Simulation summary

At the r²SCAN+rVV10 level, adsorbed N₂O on Si(111):Cl with every surface Si site bearing one Cl (molecular adsorbate, areal density 0.87 nm⁻²) shows a d_min(N_ads···Cl_surf), nonbonded of 3.37 angstrom, a largest adsorption-induced change in N-O bond length of 0.001 angstrom and a largest change in N-N bond length on adsorption of 0.000 angstrom.